Simulation summary

- In$_{3}$N in P-3m1: r2SCAN meta-GGA D$_{calc}$ 6.77 g/cm³, formation energy with respect to competing phases 117 meV per atom, crystal binding energy relative to isolated atoms 2.93 eV per atom, electronic density of states at the Fermi level N(E$_{F}$) 0.25 per eV per atom
- B$_{2}$Hf$_{5}$Ti$_{2}$ in Cmmm: r2SCAN meta-GGA D$_{calc}$ 10.89 g/cm³, formation energy with respect to competing phases 81 meV per atom, crystal binding energy relative to isolated atoms 6.27 eV per atom, electronic density of states at the Fermi level N(E$_{F}$) 0.92 per eV per atom
- O$_{5}$Pb$_{2}$Zr in P2$_{1}$/c: r2SCAN+rVV10 D$_{calc}$ 8.44 g/cm³, formation energy with respect to competing phases 32 meV per atom, crystal binding energy relative to isolated atoms 5.42 eV per atom
- As$_{5}$GaSn$_{3}$ in P3m1: r2SCAN+rVV10 D$_{calc}$ 5.67 g/cm³, formation energy with respect to competing phases 75 meV per atom, crystal binding energy relative to isolated atoms 3.28 eV per atom, electronic density of states at the Fermi level N(E$_{F}$) 0.06 per eV per atom
- Bi$_{5}$LaMn$_{2}$Sn in R3m: r2SCAN+rVV10 D$_{calc}$ 8.86 g/cm³, formation energy with respect to competing phases 122 meV per atom, crystal binding energy relative to isolated atoms 3.24 eV per atom, electronic density of states at the Fermi level N(E$_{F}$) 0.64 per eV per atom
- Ba$_{2}$HIrO$_{3}$ in Immm: r2SCAN meta-GGA D$_{calc}$ 8.23 g/cm³, formation energy with respect to competing phases 171 meV per atom, crystal binding energy relative to isolated atoms 5.00 eV per atom, electronic density of states at the Fermi level N(E$_{F}$) 0.23 per eV per atom
- Sr11Ru10O33 in P-1: r2SCAN meta-GGA D$_{calc}$ 6.19 g/cm³, formation energy with respect to competing phases 18 meV per atom, crystal binding energy relative to isolated atoms 5.32 eV per atom
- Cu$_{2}$GaGe in R-3m: r2SCAN meta-GGA D$_{calc}$ 7.46 g/cm³, formation energy with respect to competing phases 117 meV per atom, crystal binding energy relative to isolated atoms 3.60 eV per atom, electronic density of states at the Fermi level N(E$_{F}$) 0.30 per eV per atom
- DyMn2Co3 in P63mc: r2SCAN meta-GGA D$_{calc}$ 8.53 g/cm³, formation energy with respect to competing phases 85 meV per atom, electronic density of states at the Fermi level N(E$_{F}$) 0.34 per eV per atom
- Bi2SiS5 in P21/c: r2SCAN+rVV10 D$_{calc}$ 4.78 g/cm³, crystal binding energy relative to isolated atoms 3.69 eV per atom
- Ge$_{4}$La$_{5}$Y in R3: r2SCAN meta-GGA D$_{calc}$ 5.98 g/cm³, formation energy with respect to competing phases 37 meV per atom, crystal binding energy relative to isolated atoms 4.81 eV per atom, electronic density of states at the Fermi level N(E$_{F}$) 0.51 per eV per atom
- CLi$_{2}$NaNiO$_{7}$P in P2$_{1}$: r2SCAN+U D$_{calc}$ 3.09 g/cm³, formation energy with respect to competing phases 34 meV per atom
- Be$_{19}$Rh$_{40}$Si$_{21}$ in P4/mmm: r2SCAN meta-GGA D$_{calc}$ 8.73 g/cm³, formation energy with respect to competing phases 25 meV per atom, crystal binding energy relative to isolated atoms 5.68 eV per atom, electronic density of states at the Fermi level N(E$_{F}$) 0.24 per eV per atom
- Sr2Cu2IrO5 in C2/c: r2SCAN meta-GGA D$_{calc}$ 6.92 g/cm³, formation energy with respect to competing phases 87 meV per atom, crystal binding energy relative to isolated atoms 4.89 eV per atom, electronic density of states at the Fermi level N(E$_{F}$) 0.33 per eV per atom
- As$_{4}$Ba$_{2}$La$_{2}$Ni in Pmmn: r2SCAN meta-GGA D$_{calc}$ 5.53 g/cm³, formation energy with respect to competing phases 88 meV per atom, crystal binding energy relative to isolated atoms 4.44 eV per atom, electronic density of states at the Fermi level N(E$_{F}$) 0.41 per eV per atom
- CFGaO$_{3}$ in Pnma: r2SCAN+rVV10 D$_{calc}$ 3.77 g/cm³, formation energy with respect to competing phases -11 meV per atom, crystal binding energy relative to isolated atoms 5.32 eV per atom
- As$_{3}$BaSr$_{5}$ in Cm: r2SCAN meta-GGA D$_{calc}$ 3.31 g/cm³, formation energy with respect to competing phases 76 meV per atom, crystal binding energy relative to isolated atoms 3.24 eV per atom, electronic density of states at the Fermi level N(E$_{F}$) 0.33 per eV per atom
- Mn$_{4}$N$_{3}$ in C2/m: r2SCAN meta-GGA D$_{calc}$ 6.08 g/cm³, formation energy with respect to competing phases 6 meV per atom, crystal binding energy relative to isolated atoms 4.48 eV per atom, electronic density of states at the Fermi level N(E$_{F}$) 0.29 per eV per atom
- Se$_{5}$Sn$_{2}$Sr in P-1: r2SCAN meta-GGA D$_{calc}$ 5.25 g/cm³, formation energy with respect to competing phases 39 meV per atom, crystal binding energy relative to isolated atoms 3.49 eV per atom
- Ti4B2N in Pmn21: r2SCAN meta-GGA D$_{calc}$ 4.76 g/cm³, formation energy with respect to competing phases 15 meV per atom, crystal binding energy relative to isolated atoms 6.25 eV per atom, electronic density of states at the Fermi level N(E$_{F}$) 0.50 per eV per atom
- Ge$_{2}$MoS$_{7}$ in P2: r2SCAN+rVV10 D$_{calc}$ 3.32 g/cm³, formation energy with respect to competing phases 65 meV per atom, crystal binding energy relative to isolated atoms 4.04 eV per atom
- Li$_{7}$O$_{2}$ in P-3m1: r2SCAN meta-GGA D$_{calc}$ 1.05 g/cm³, formation energy with respect to competing phases 120 meV per atom, crystal binding energy relative to isolated atoms 3.06 eV per atom, electronic density of states at the Fermi level N(E$_{F}$) 0.18 per eV per atom
- CdNi$_{2}$Pd$_{9}$Te$_{2}$ in P4/mmm: r2SCAN meta-GGA D$_{calc}$ 10.27 g/cm³, formation energy with respect to competing phases 48 meV per atom, crystal binding energy relative to isolated atoms 3.92 eV per atom, electronic density of states at the Fermi level N(E$_{F}$) 0.33 per eV per atom
- AgInS2 in P21/m: r2SCAN meta-GGA D$_{calc}$ 5.24 g/cm³, formation energy with respect to competing phases 42 meV per atom, crystal binding energy relative to isolated atoms 3.33 eV per atom [experimental value: AgInS2 (chalcopyrite, I-42d): density 5 g/cm³ (X-ray)]